DFT results

PBEsol ΔSCF on r²SCAN+rVV10 geometries predicts that a surface Pt atom (bonded to H and 9 Pt, and to B of the adsorbate; 0.1 Å above the adsorbate-free surface's top heavy atom; one of 2 alike) beside reacted B2H6 (split into B2H3 (on Pt) and 3 × H (on Pt)) on Pt(111) (clean surface) (at a coverage of 0.94/nm²) (remark: its lab check passed, but had no case like this; other products may be lower) has a Pt 4f7/2 binding energy (referenced to the Fermi level, calibrated to one measured line) of 71.47 eV and a platinum 4f7/2 core-electron binding energy shift (ΔCEBE) from the same level in the substrate of 0.41 eV.